When dissociation of adsorbed SiBr2N(CH3)2 into adsorbed N(CH3)2 and SiBr2 on Si/Ti-terminated C54-TiSi2(131) (axis setting a < b < c) is calculated with RPBE//rev-vdW-DF2 (remark: a bond is so stretched that an adsorbate may be little more than its pieces; only an estimate, as no saddle converged; a reactant or product has no intact minimum; further bonds break past the saddle), the ETS − EIS, with the adsorbed reactant as initial state is 0.75 eV.
When the reaction SiH3OC(CH3)(CHC(CH3)(O))* → acac* + SiH3* on Ni/Si-terminated NiSi(010) (axes b < a < c) (acac: acetylacetonate) is calculated with RPBE//rev-vdW-DF2 (remark: a lower, chelated state may have been missed), the ETS − EIS, with the adsorbed reactant as initial state is 0.47 eV.
We ran RPBE//rev-vdW-DF2 on the reaction CH3CH2OH* → CH3CH2O* + H* on Ru(0001) precovered with 4.9 C2H5 per nm² (1.02 nm² cell) (remark: the layer has a lower arrangement that the search missed; the layer rearranges into a lower form than its reference; the search may have missed a lower arrangement of the layer; the reactant is unbound in this method, so this means little) and found that its ETS − EIS, with the adsorbed reactant as initial state is 0.61 eV.
When the reaction MoH2Cp2* → MoHCp2* + H* on Si-terminated Mo5Si3(110) is calculated with r²SCAN+rVV10//rev-vdW-DF2 (remark: the same calculation in rev-vdW-DF2 missed its lab check), the ETS − EIS, with the adsorbed reactant as initial state is 0.25 eV and the Ea,app (from the gas-phase reactant) is -1.46 eV.